First-principles data

gaseous Fe(OAc)2
functional: PBE0-D3(BJ)
energy of the triplet relative to the quintet: 60.2 kJ/mol

gaseous RuF4
functional: ωB97M(2)//PBE0-D3(BJ)
energy of the triplet relative to the quintet: 46.6 kJ/mol
energy of the singlet relative to the quintet: 38.8 kJ/mol